Computed values

crystal & space group & case & measured & theory & remark & result \\
\hline
KBaFeWO$_5$F & #5 & temperature: 300 & - & Boltzmann equation in r2SCAN+U & without scattering by spins & isotropically averaged lattice contribution to the thermal conductivity at 300 K (DFT+U, r2SCAN functional) 3.10 W/mK; lowest directional κ$_L$ at 300 K (r2SCAN+U, phonon BTE) 2.42 W/mK; lattice thermal conductivity anisotropy κ$_{max}$/κ$_{min}$ at 300 K (r2SCAN+U, BTE) 1.56 \\
SrBe(CN2)2 & Ccce & - & - & r2SCANh & - & formation energy -0.7 eV/atom \\
NaSbP2S6 & P21 & - & - & DFT-r2SCAN & - & G 10 GPa; Young's modulus 24 GPa \\
MnCo$_5$Ge$_2$ & #123 & - & - & DFT-r2SCAN & - & mean atomic volume 11 Å^3/atom \\
Mg2BeS3 & Imm2 & - & - & DFT-r2SCAN & - & ε$_∞$ (r2SCAN) 4.14 \\
CuIn8O8 & Fm-3m & - & - & DFT-r2SCAN & - & net spin moment 0.0 μB/atom \\
MnFeO$_2$ & #115 & - & - & r2SCAN+U & - & max. atomic moment 4.03 Bohr magnetons; J$_s$ 0.23 T; E(lowest non-FM order) − E(FM) -155 meV per magnetic atom \\
ThCl2 & P63/mmc & - & - & DFT-HSE06 & - & theoretical band-gap energy 0.5 eV \\
BaAg$_4$Cd & #65 & - & - & DFT-PBEsol & - & net spin moment 0.0 μB/atom \\
(112)-oriented YMnCo$_4$ surface & #119 & - & - & DFT-r2SCAN & - & workfunction 3.6 eV \\
W4B4Se11S & P-3m1 & - & - & r2SCAN+rVV10 & - & density 7.49 g cm⁻³; decomposition energy (negative if stable) 15 meV atom⁻¹; E$_{coh}$ 5.05 eV/atom \\
YBiGaSbO$_7$ & #74 & - & - & DFT-r2SCAN & - & density 7.30 g cm⁻³; E$_{coh}$ 5.07 eV/atom \\
Ti$_3$CdC$_2$ & #156 & - & - & DFT-r2SCAN & - & mean atomic volume 13 Å^3/atom \\
Ti$_8$N$_7$ & #225 & - & - & DFT-r2SCAN & - & phonon-limited resistivity at 300 K along the most conductive direction (r2SCAN) 51.16 uOhm cm; ρ$_{max}$/ρ$_{min}$ over crystal directions in r2SCAN 1.00; electrical resistivity due to phonon scattering at 77 K, calculated with Ziman's formula and the r2SCAN functional 3.53 uOhm cm; r2SCAN phonon-limited TCR at 300 K 0.449 % per K; Drude momentum relaxation time at T = 300 K calculated with r²SCAN 5.4 fs; intraband plasma energy at the r2SCAN level 4.23 eV \\
Ga$_4$Al$_2$P$_4$S$_3$ & #31 & - & - & r2SCANh & - & theoretical band-gap energy 2.4 eV \\
LiAlO$_2$ & #62 & - & - & r2SCAN+rVV10 & - & G 144 GPa; Young's modulus 344 GPa \\
CdI & #194 & temperature: 300 & - & Boltzmann equation in r2SCAN+rVV10 & - & BTE-calculated mean phonon thermal conductivity κ$_{ph}$ at 300 K using the r²SCAN functional 1.01 W/mK; lowest principal lattice thermal conductivity at 300 K from the phonon Boltzmann equation with r2SCAN force constants 0.56 W/mK; lattice thermal conductivity anisotropy ratio κ$_{max}$/κ$_{min}$ at 300 K (BTE, r2SCAN) 2.21; mean relative spectral width of the phonon modes at 300 K from Boltzmann transport theory at the r²SCAN level 5.69 %; r2SCAN BTE coherent share of κ$_{lat}$ at 300 K 5.57 % \\
ZnAlBS$_4$ & #82 & - & - & DFT-r2SCAN & - & net spin moment 0.0 μB/atom \\
NdNi2Si2 & I4/mmm & (112) surface, no spin & - & DFT-PBEsol & - & workfunction 4.1 eV \\
PtPaSe & P4/nmm & - & - & r2SCAN+rVV10 & - & mean atomic volume 21 Å^3/atom \\
YPd5Zn2 & I4/mmm & - & - & DFT-r2SCAN & - & formation energy -0.7 eV/atom \\
Fe$_5$Si$_3$ & #65 & - & Fe5Si3 (P63/mcm): band gap 0 eV (metallic, no gap) & revTPSS & - & theoretical band-gap energy 0.0 eV \\
(210)-oriented Ba$_2$Zn$_2$BrF$_7$ surface & #11 & - & - & DFT-r2SCAN & - & surface energy per unit area 0.4 J m-2 \\
LiNb2O4 & P-3m1 & - & - & r2SCAN, from the Fermi surface & - & average plasma frequency ω$_p$ 2.71 eV \\